{"compound": "Ni3AuC", "space_group": "Pm-3m", "method": "PBEsol", "net moment [μB per atom]": 0.11}
{"compound": "RePd5Si", "space_group": "P4/mmm", "method": "vdW-DF-C09", "net moment [μB per atom]": 0.35}
{"compound": "UFeAs2", "space_group": "P4/nmm", "system": "uniaxial strain ε = +1% along [100]", "method": "LDA", "net moment [μB per atom]": 0.00}
{"compound": "Mo2MnS2Se4", "space_group": "P3m1", "method": "HSE06", "remark": "not the ground state", "net moment [μB per atom]": 0.33}